| crystal | case | functional | remark | V 2p3/2 core-level shift relative to V bonded to O and 3 Cl in gas-phase VOCl3 [eV] |
|---|---|---|---|---|
| α-cristobalite SiO2(101) surface with 4.9 single silanol groups per nm² | V atom (in Cl2H2NV; bonded to N and 2 Cl, and to O of the surface) of the adsorbed product of the step O-VCl3* + NH3 → O-VCl2(NH2)* + HCl (earlier: VCl4 binds at O-H and loses Cl as HCl), adsorbed at a surface density of 0.61 × 10¹⁴ per cm² | HSE06 ΔSCF on r²SCAN+rVV10 geometries | not checked against measurements; the product may have lower forms; less sure, as electrons probably drifted into a level that the hole pulls down; about the mean of a spin-split line; less sure for a transition metal in a compound | -2.56 |